DFT results

Zr-Ni-Ru compound Zr<sub>2</sub>NiRu (space group Pmc2<sub>1</sub>)
functional: mBEEF
density of states within about 0.2 eV of the Fermi energy: 0.527 states/eV per atom

Ti<sub>3</sub>TaC<sub>2</sub>N<sub>2</sub> (space group R-3m), ε<sub>biax</sub> = +2.25% in the (10-10) plane
functional: PBEsol
density of states within about 0.2 eV of the Fermi energy: 0.362 states/eV per atom
E<sub>strained</sub> − E<sub>unstrained</sub>: 18.53 meV/atom
average in-plane normal stress (+ tensile, − compressive): 12.99 GPa

Pb₂GeHgTe₄ (space group Cmmm), with the lattice vectors of Pb₂SnHgTe₄
functional: PBEsol
density of states within about 0.2 eV of the Fermi energy: 0.361 states/eV per atom

yttrium copper germanide Y<sub>2</sub>CuGe<sub>6</sub> (space group Amm2), uniaxial [010] strain of +2%
functional: PBEsol
density of states within about 0.2 eV of the Fermi energy: 0.240 states/eV per atom
E<sub>strained</sub> − E<sub>unstrained</sub>: 2.939 meV/atom
tension-positive uniaxial stress: 2.554 GPa